clean (110) surface of tungsten, MoO2Br2 adsorbed on a full inhibitor layer of aniline (bound by aniline → C6H6N* + ½ H2; 2.7 per nm²), less one molecule per cell,, A = 1.48 nm² per cell | transition-state theory on optB88-vdW//r²SCAN+rVV10 (remark: not checked against measurements; with estimated vibrations) | Arrhenius activation energy E_a,des for desorption of the intact molecule, T = 400 °C 5.24 eV | common logarithm of k_des in s⁻¹ for the molecularly adsorbed species leaving intact at 250 °C -31.4 | common logarithm of k_des in s⁻¹ for the molecularly adsorbed species leaving intact at 400 °C -20.1 | common logarithm of k_des in s⁻¹ for the molecularly adsorbed species leaving intact at 550 °C -13.0
hydroxylated h-La2O3(0001) with 10.0 OH nm⁻², bis(ethylcyclopentadienyl)ruthenium adsorbed on a full inhibitor layer of aniline (bound by aniline + OH* → C6H6N* + H2O; 3.3 per nm²), 10 Pa gas pressure, 1.20 nm² cell | transition-state theory on rev-vdW-DF2//r²SCAN+rVV10 (remark: not checked against measurements; the slab has a lower form; the surface has many forms, and lower ones may exist; with estimated vibrations) | base-10 logarithm of the equilibrium fractional coverage of the intact adsorbate at 250 °C, without reactions -8.5
(001)-oriented monoclinic HfO2 with an aminated surface of 3.8 NH2 bridges and 3.8 OH bridges per nm², HfCl4 adsorbed on a full inhibitor layer of aniline (bound by aniline + NH2* → C6H6N* + NH3; 3.8 per nm²), 10 Pa gas pressure, 1.06 nm² cell | transition-state theory on ωB97M-V//r²SCAN+rVV10 (remark: not checked against measurements; the slab has a lower form; with estimated vibrations) | base-10 logarithm of the equilibrium fractional coverage of the intact adsorbate at 250 °C, without reactions -1.8
bare Cu(111), tricarbonyl(trimethylenemethane)ruthenium adsorbed on a full inhibitor layer of p-toluidine (bound by toluidine → C7H8N* + ½ H2; 4.0 per nm²), less one molecule per cell,, 1.48 nm² cell | transition-state theory on r²SCAN+rVV10 (remark: not checked against measurements; with estimated vibrations) | Arrhenius activation energy E_a,des for desorption of the intact molecule, T = 250 °C 0.52 eV | log10 of the frequency factor for molecular desorption in s⁻¹ at 250 °C 17.6 | common logarithm of k_des in s⁻¹ for the molecularly adsorbed species leaving intact at 150 °C 11.3 | common logarithm of k_des in s⁻¹ for the molecularly adsorbed species leaving intact at 250 °C 12.5
clean (111) surface of platinum, H2 adsorbed on a full inhibitor layer of butanethiol (bound by BuSH → C4H9S* + ½ H2; 5.4 per nm²), 10 Pa gas pressure, 1.67 nm² cell | transition-state theory on r²SCAN+rVV10 (remark: this method missed its lab check on layers' densities and losses; the reference surface relaxed to a lower form) | base-10 logarithm of the equilibrium fractional coverage of the intact adsorbate at 250 °C, without reactions -6.2
clean TiN(100) surface, reaction Mo(CO)6 → Mo(CO)5* + CO* at a full inhibitor layer of butylphosphonic acid (bound by BuPO3H2 → PC4H10O3* + ½ H2; 5.6 per nm²), 10 Pa gas pressure, 1.78 nm² cell | transition-state theory on rev-vdW-DF2//r²SCAN+rVV10 (remark: not checked against measurements; a surface atom is drawn up, over an unknown barrier; from a constrained structure, not a true saddle; its electronic state is in doubt; with estimated vibrations) | decadic logarithm of the rate coefficient in s⁻¹ for reaction out of the adsorbed state at 250 °C -76.8
methylated amorphous SiO2 (a model of SiOCH), with 2.8 Si-CH3 and 1.4 OH per nm², reaction O-[C3H9Si]* + AlH3(NMe3) → O-AlH2(NMe3)* + [C3H9Si]H (AlH3(NMe3) = trihydrido(trimethylamine)aluminium) at a full inhibitor layer of (dimethylamino)trimethylsilane (bound by SiMe3(NMe2) + H* → SiC3H9* + C2H7N; 0.7 per nm²), 1.45 nm² cell, gas at 10 Pa | transition-state theory on ωB97M-V//r²SCAN+rVV10 (remark: not checked against measurements; an unconfirmed saddle; one patch of a glass that a learned potential made; the slab may have a lower form; with estimated vibrations) | decadic logarithm of the rate coefficient in s⁻¹ for reaction out of the adsorbed state at 250 °C 2.1
clean C54-TiSi2(001), reaction C4H10O3P* + H2O → BuPO3H2 + OH* at a full inhibitor layer of butylphosphonic acid (bound by BuPO3H2 → PC4H10O3* + H*; 3.8 per nm²), A = 1.57 nm² per cell | RPBE//r²SCAN+rVV10 (remark: r2SCAN+rVV10 missed its lab check on layers' densities and losses; includes a rearrangement of the surface; the saddle may be that of another motion; the slab has a lower form) | activation energy E_a referenced to the adsorbed state 0.65 eV
hydroxylated monoclinic ZrO2(-111), with 4.5 bridging OH per nm², carrying the product of O-H* + MoO2(acac)2 → O-MoO2(acac)* + Hacac, reaction MoO2(acac)* + H2 → MoHO2* + Hacac, 10 Pa gas pressure, 1.33 nm² cell | transition-state theory on optB88-vdW//r²SCAN+rVV10 (remark: not checked against measurements) | Arrhenius activation energy E_a with the adsorbed state as initial state, T = 250 °C 1.47 eV | decadic logarithm of the rate coefficient in s⁻¹ for reaction out of the adsorbed state at 250 °C -2.6 | log10 k_r (reverse reaction, k_r in s⁻¹) at 250 °C 8.3 | Arrhenius activation energy for product desorption into the gas phase at 250 °C 0.72 eV | base-10 logarithm of the product desorption rate constant in s⁻¹ at 250 °C 10.8 | log10 of the reactive uptake coefficient at 250 °C -15.7
clean (10-10) surface of ruthenium, reaction Ru(EtCp)2 → C14H17Ru* + H* (by C-H scission; Ru(EtCp)2 = bis(ethylcyclopentadienyl)ruthenium) at a full inhibitor layer of aniline (bound by aniline → C6H6N* + ½ H2; 3.3 per nm²), less one molecule per cell,, 10 Pa gas pressure, 0.92 nm² cell | transition-state theory on optB88-vdW//r²SCAN+rVV10 (remark: not checked against measurements; its electronic state is in doubt; r2SCAN+rVV10's magnetism here may be an artefact; with estimated vibrations) | log10 k_r (reverse reaction, k_r in s⁻¹) at 250 °C 7.4 | log10 of the reactive uptake coefficient at 250 °C 0.0
a-TiO2 with a surface OH coverage of 4.1 per nm², reaction O-[C3H9Si]* + TiCl4 → O-TiCl3* + [C3H9Si]Cl at a full inhibitor layer of (dimethylamino)trimethylsilane (bound by SiMe3(NMe2) + H* → SiC3H9* + C2H7N; 3.4 per nm²), A = 1.46 nm² per cell | rev-vdW-DF2//r²SCAN+rVV10 (remark: not checked against measurements; one patch of a glass that a learned potential made) | E_TS − E(separated reactants) 0.57 eV | activation energy E_a referenced to the adsorbed state 1.26 eV | E(adsorbed products) − E(separated reactants) -0.76 eV | overall reaction energy, separated reactants to separated products -0.36 eV
amorphous MoO3 with 4.1 OH per nm² (a model of molybdenum's native oxide), carrying the product of Mo(MeCp)(CO)2(NO) → Mo(MeCp)(CO)(NO)* + CO, reaction Mo(MeCp)(CO)(NO)* + H2 → MoH(MeCp)(CO)(NO)* + H* (with that H on an atom that held the fragment, with further changes of bonds), A = 1.46 nm² per cell | r²SCAN+rVV10 (remark: one patch of a glass that a learned potential made; the precursor's own reaction is doubtful) | d_TS(H–O) of the bond formed in the reaction 1.46 Å | d_TS(Mo–H) of the bond formed in the reaction 1.91 Å | transition-state distance of the cleaved H-H bond 0.87 Å | lower bound on the imaginary frequency of the transition state 466 cm^-1 | zero-point energy of the transition state less that of the separated reactants 0.12 eV